Simulation summary

PBE gives NaScSTe (R3m, rhombohedral) (R3m order with 33% unlike pairs) a cell parameter a of 3.980 Å, a cell length c of 21.49 Å, a theoretical density of 3.848 g cm⁻³ and a mean NN distance of 2.784 Å.